compound; system; theory; remark; core-level Zn 2p3/2 binding-energy shift (relative to the substrate's own line) [eV]
amorphous InGaZnO4 with 6.9 OH groups/nm²; "surface Zn atom (bonded to 4 O; 2.6 Å below the adsorbate-free surface's top heavy atom) beside intact adsorbed ZnCl2, coverage 0.86 per nm²"; HSE06 ΔSCF on r2SCAN+rVV10 geometries; "its lab check passed, but had no case like this; one small patch, and a learned potential made the glass; the surface is metastable, as it has a lower form; a bond of the surface opens"; 0.05
fluorinated wurtzite ZnO(10-10), with 11.9 F per nm²; "surface Zn atom (bonded to 3 F and O; 1.4 Å below the surface's top heavy atom; one of 4 alike)"; HSE06 ΔSCF on r2SCAN+rVV10 geometries; "its lab check passed, but had no case like this; the surface is metastable, as it has a lower form"; 0.85